Computed values

1. cubic PtV3 (space group No. 221): PBE D_calc 10.28 g/cm3, energy above the convex hull of competing phases 193 meV/atom, atomisation energy per atom 5.66 eV per atom, D(EF) 1.70 per eV per atom